{"compound": "a-InGaZnO4 (cooling rate 3 K/ps)", "system": "O atom (bonded to 1 In and 2 Ga; 3.44 Å from the defect) at interstitial H (charge -1; as a hydroxyl; nearest metals Ga at 2.4 Å, Zn at 2.4 Å, In at 2.5 Å, In at 2.8 Å and Ga at 3.3 Å)", "method": "LAK on r²SCAN geometries", "remark": "such values missed their lab check; a learned potential made the glass; it may ionize in a larger cell; metals trap two of the electrons, and in HSE06 such forms are almost never as stable as charge +1; includes a lasting rearrangement of the glass", "¹⁷O quadrupolar coupling constant C_Q [MHz]": 4.24}
{"compound": "elementary step HCl* → Cl* + H* on the Si-terminated NiSi2(111) surface bearing 5.2 pre-adsorbed Cl per nm²", "system": "lateral cell area: 1.15 nm²", "method": "harmonic transition-state theory on RPBE//rev-vdW-DF2", "remark": "any barrier to entering the layer is left out", "log₁₀ of the reaction probability per gas-surface collision at 300 °C, without blocking by the layer": -6.0}
{"compound": "reaction N2H4* → 2 NH2* on Ru(0001) precovered with 1.3 cod per nm²", "system": "1.59 nm² cell, cod: 1,5-cyclooctadiene", "method": "optB88-vdW//rev-vdW-DF2", "remark": "the same calculation in rev-vdW-DF2 missed its lab check on clean surfaces' barriers; any barrier to entering the layer is left out", "transition-state energy referenced to the vapor-phase reactant [eV]": -1.00}
{"compound": "reaction Ti(cyclo[CCHCHCHCHCH])(C6H6)* → Ti(C6H6)* + cyclo[CCHCHCHCHCH]* on Si/Ti-terminated C54-TiSi2(131) (axes a < b < c)", "method": "rev-vdW-DF2", "remark": "this method missed its lab check", "barrier height from the adsorbed reactant to the transition state [eV]": 0.76}
{"compound": "Cu", "space_group": "Fm-3m, No. 225", "system": "Co–Co solute pair (both atoms on Cu lattice sites), 108 sites, pair separation 2.52 Å, site-to-site distance 2.53 Å, 4 host atoms adjacent to both, ferromagnetic (parallel) spins", "method": "r²SCAN", "remark": "a lower filling of the d orbitals may be missing", "Co magnetic moment [μB]": 1.83}
{"compound": "diamond cubic Si", "space_group": "Fd-3m", "system": "interstitial Si, net spin 1 μB at charge +1 and 0 μB at charge 0, in a metastable form at charge 0", "method": "r²SCAN", "remark": "one charge is never the lowest (negative U); such energies were too low in their lab check", "vertical luminescence energy for conduction-band electron capture, initial defect charge +1 [eV]": 0.13, "Franck-Condon photoionization energy for electron release from charge 0 [eV]": 0.71, "E_em^vert (h⁺ capture, initial q = 0) [eV]": 0.06, "vertical absorption energy for exciting a valence band electron to the defect at charge +1 [eV]": 0.64}
{"compound": "α-cristobalite SiO2(101) surface with 4.9 single silanol groups per nm²", "system": "band of the O-C stretch of CH bonded to two C and O (mixed with the rock of CH3 bonded to C; the higher in wavenumber of 2 such; one mode per cell) at the reacting site after the step O-SiMe3* + [AlMe2(OiPr)]2 → O-Al2Me3(OiPr)2* + SiMe4 (earlier: SiMe3(NMe2) binds at O-H and loses NMe2 as HNMe2), A_cell = 1.6 nm²", "method": "r²SCAN+rVV10", "remark": "the product may have lower forms", "mean length of the bonds involved in the stretch [Å]": 1.450, "Cartesian force constant of the bonded pair projected onto the bond axis [eV/Å²]": 15.0, "fraction of the band's vibrational character from the assigned motion [%]": 46}
{"compound": "amorphous In-Ga-Zn oxide (In:Ga:Zn = 5:1:3)", "system": "O atom (bonded to 1 Ga and 3 Zn; 2.50 Å from the defect) at interstitial H (charge -1; as a hydroxyl; nearest metals Zn at 2.6 Å, Zn at 2.6 Å, In at 2.6 Å, In at 2.6 Å and Ga at 2.7 Å)", "method": "LAK on r²SCAN geometries", "remark": "such values missed their lab check; a learned potential made the glass; metals trap two of the electrons, and in HSE06 such forms are almost never as stable as charge +1; includes a lasting rearrangement of the glass", "¹⁷O quadrupolar coupling constant C_Q [MHz]": 3.10}
{"compound": "metathesis reaction Si(CH3)2(OCH3)2 + Al(CH3)3 → Si(CH3)3(OCH3) + Al(CH3O)(CH3)2 in the gas phase", "method": "transition-state theory with Eckart tunneling on PW6B95-D3(BJ)//ωB97X-D3(BJ)", "remark": "not checked against measurements", "log10 of the high-pressure-limit rate constant (cm³ molecule⁻¹ s⁻¹) at 100 °C": -22.0, "log10 of the high-pressure-limit rate constant (cm³ molecule⁻¹ s⁻¹) at 200 °C": -20.8, "log10 of the high-pressure-limit rate constant (cm³ molecule⁻¹ s⁻¹) at 300 °C": -20.0, "log10 of the high-pressure-limit rate constant (cm³ molecule⁻¹ s⁻¹) at 400 °C": -19.4}
{"compound": "bare monoclinic HfO2(-111)", "system": "band of the Mo-O stretch of O bonded to Mo (one mode per cell) at the reacting site after the step MoF6 → MoF5* + F*, 1.3 nm² cell", "method": "GGA-PBEsol", "remark": "such values missed their lab check in r2SCAN+rVV10; other bonds also changed, which the equation doesn't show; the product may have lower forms", "harm. freq. [cm-1]": 1040}
{"compound": "reaction AlH(CH3)2* → AlH(CH3)* + CH3* on Al-terminated RuAl(100) precovered with 11.2 CO per nm²", "system": "lateral cell area: 1.07 nm²", "method": "RPBE//rev-vdW-DF2", "remark": "the layer rearranges into a higher form than its reference, and a lower one may exist; an adsorbed state may be short-lived; the barrier may be too low, as DFT didn't follow the whole path", "reverse activation energy relative to the separately adsorbed products [eV]": 0.83}
{"compound": "NH3-assisted hydrolysis of the Si–N bond in the silicon nitride cluster model Si(NH2)2F-N(SiH3)2 in aqueous solution", "system": "3 additional explicit water molecules, 1 M etchant, associative mechanism", "method": "ωB97M-V/C-PCM//B3LYP-D4", "remark": "this method missed its lab check; in ωB97M-V/SMD it lies below a neighboring minimum, so is no barrier from that side", "Gibbs free energy of the second transition state (H transfer) relative to the separated reactants at 25 °C [kJ mol⁻¹]": 39.3, "Gibbs energy ΔG of transition state 3 (hydrogen transfer step) with respect to infinitely separated reactants at 25 °C [kJ mol⁻¹]": 31.0, "Gibbs free energy change at 25 °C from the separated reactants to transition state 4 (H-transfer step) [kJ mol⁻¹]": 41.6, "relative free energy of the H-transfer TS6 with respect to the isolated reactants at 25 °C [kJ mol⁻¹]": 36.0}